{"compound": "beta-Ga2O3", "space_group": "#12", "system": "pair made of a magnesium substitutional on gallium and a magnesium substitutional on gallium (MgGa–MgGa), charge +1, spin 3/2, on the Ga site with 6 O at a mean 2.00 Å and the Ga site with 6 O at a mean 2.00 Å, about C1 symmetry, nucleus: O with 2 Ga at 1.91 to 2.12 Å and 1 Mg at 2.15 Å, with the most spin", "method": "r²SCAN on HSE06 geometries", "C_Q(¹⁷O) [MHz]": -11.9, "spin-up minus spin-down electron count in the atom's Voronoi cell [electrons]": 0.771}
{"compound": "polar orthorhombic HfO2", "space_group": "#29", "system": "pair made of a silicon substitutional on hafnium and a hydrogen interstitial (Si_Hf–H_i), charge 0, spin 1/2, about C1 symmetry, nucleus: O with 1 Si at 1.66 Å and 2 Hf at 2.10 to 2.26 Å, 1.66 Å from the atom with the most spin", "method": "r²SCAN on HSE06 geometries", "remark": "this charge is never the stable one; the electron may be partly the host's own; the sign means little, as η is near 1", "C_Q(¹⁷O) [MHz]": -3.39}
{"compound": "HfZrO4", "space_group": "#7", "system": "pair made of a silicon substitutional on hafnium and a vacant oxygen site (SiHf–VO), polar orthorhombic phase, Hf and Zr in alternate (001) planes, charge +1, spin 1/2, on the O site with 2 Hf and 2 Zr at a mean 2.19 Å, about C1 symmetry, nucleus: O with 2 Zr at 2.03 to 2.18 Å and 1 Hf at 2.09 Å, 3.5 Å from the atom with the most spin", "method": "r²SCAN on HSE06 geometries", "remark": "this charge is never the stable one", "C_Q(¹⁷O) [MHz]": 1.70, "spin-up minus spin-down electron count in the atom's Voronoi cell [electrons]": 0.030}
{"compound": "monoclinic ZrO2", "space_group": "P21/c", "system": "Tc on Zr's site, charge -3, spin 1, about C1 symmetry, nucleus: O with 3 Zr at 2.06 to 2.16 Å, 2.96 Å from the atom with the most spin", "method": "r²SCAN on HSE06 geometries", "remark": "this charge is never the stable one; the ground state is unsure", "C_Q(¹⁷O) [MHz]": -0.58, "spin-up minus spin-down electron count in the atom's Voronoi cell [electrons]": 0.038}